Calculated properties

CuPd$_9$Zr$_2$ [P4/mmm, no. 123], substitutional Ti impurity at the Zr site (Ti$_\text{Zr}$), 1 out of 4
functional: r2SCAN+D3(BJ)-ATM
average DOS within approximately ±0.4 eV of the Fermi level: 0.607 states/eV per atom

InGa3P3Sb [Pmm2], Ge substituting for Sb, 1 in 4
functional: DFT-PBEsol
average DOS within approximately ±0.4 eV of the Fermi level: 0.066 states/eV per atom